Simulation summary

- clean Cu(111) vs. amorphous HfO₂ with 6.7 OH/nm², initial uptake of (cyclopentadienyl)tris(dimethylamido)hafnium after the inhibitor methanesulfonic acid (100 Pa; a layer with a one-molecule gap in each cell wherever it stays), precursor at 10 Pa: transition-state theory on rev-vdW-DF2//r2SCAN+rVV10 (no better than guessing on published processes) (remark: this method missed its lab check on sticking probabilities; first steps on ideal surfaces, not a film's selectivity; one patch of a glass that a learned potential made; this approach missed its lab check on selectivity; uptake on Cu(111) is rough; uptake on HfO2 may be too low) log10(R_Cu(111)/R_HfO₂) for uptake at 150 °C 16.9